Simulation summary

Within r2SCAN+rVV10, monoclinic C12H13ClO [Cc, #9] is found to have an average Bader charge of C of 0.08 e, an average Bader charge of H of 0.04 e, an average Bader charge of O of -1.16 e and an average Bader charge of Cl of -0.26 e.

Within r2SCAN+rVV10, La6BiAs2Te3 [C2/m] is found to have an average Bader charge of La of 1.56 e, an average Bader charge of Bi of -1.59 e, an average Bader charge of As of -1.84 e and an average Bader charge of Te of -1.38 e.

Within r2SCAN+rVV10, monoclinic C8H19AlCl2N2 [P21, #4] is found to have an average Bader charge of N of -1.39 e, an average Bader charge of H of 0.03 e, an average Bader charge of Al of 2.47 e, an average Bader charge of C of 0.19 e and an average Bader charge of Cl of -0.84 e.

tetragonal Cr2GdSi2 [I4/mmm, #139] was studied in r²SCAN, where its average Bader charge of Gd equals 1.53 e, its average Bader charge of Cr equals 0.45 e and its average Bader charge of Si equals -1.21 e.

rhombohedral AsK3O3S [R3c, #161] was studied in r²SCAN, where its average Bader charge of K equals 0.85 e, its average Bader charge of As equals 2.39 e, its average Bader charge of O equals -1.30 e and its average Bader charge of S equals -1.03 e.

Y2TiPt4Ga3 [P-4m2] was studied in r²SCAN, where its average Bader charge of Y equals 1.82 e, its average Bader charge of Ti equals 1.45 e, its average Bader charge of Pt equals -1.48 e and its average Bader charge of Ga equals 0.28 e.

Within r²SCAN, monoclinic Li3PdPu2Se6 [C2/m, #12] is found to have an average Bader charge of Li of 0.90 e, an average Bader charge of Pd of 0.36 e, an average Bader charge of Pu of 1.72 e and an average Bader charge of Se of -1.08 e.

Within r²SCAN, rhombohedral BaC4O12Zn3 [R32, #155] is found to have an average Bader charge of Ba of 1.66 e, an average Bader charge of Zn of 1.48 e, an average Bader charge of C of 2.36 e and an average Bader charge of O of -1.29 e.

monoclinic C13H16O5 [C2, #5] was studied in r2SCAN+rVV10, where its average Bader charge of C equals 0.29 e, its average Bader charge of H equals 0.12 e and its average Bader charge of O equals -1.14 e.

Sc7SiS5 [Cmcm] was studied in r²SCAN, where its average Bader charge of Sc equals 1.51 e, its average Bader charge of Si equals -2.36 e and its average Bader charge of S equals -1.64 e.

tetragonal AlGa2Ti9 [P4/mmm, #123] was studied in r²SCAN, where its average Bader charge of Ti equals 0.53 e, its average Bader charge of Ga equals -1.69 e and its average Bader charge of Al equals -1.36 e.

Within r²SCAN, hexagonal AlMnPt [P63/mmc, #194] is found to have an average Bader charge of Mn of 0.76 e, an average Bader charge of Pt of -2.67 e and an average Bader charge of Al of 1.91 e.

Within r²SCAN, Hf4Co2In3Ga2 [P2/m] is found to have an average Bader charge of Hf of 1.35 e, an average Bader charge of Co of -1.31 e, an average Bader charge of In of -0.45 e and an average Bader charge of Ga of -0.72 e.

Within r²SCAN, rhombohedral Cl3H4NPb [R3, #146] is found to have an average Bader charge of N of -1.15 e, an average Bader charge of H of 0.49 e, an average Bader charge of Pb of 1.34 e and an average Bader charge of Cl of -0.72 e.

orthorhombic P2TiW [Imm2, #44] was studied in r²SCAN, where its average Bader charge of Ti equals 1.46 e, its average Bader charge of W equals 0.81 e and its average Bader charge of P equals -1.14 e.

Within r²SCAN, t-zirconium oxide is found to have an average Bader charge of Zr of 2.70 e and an average Bader charge of O of -1.35 e.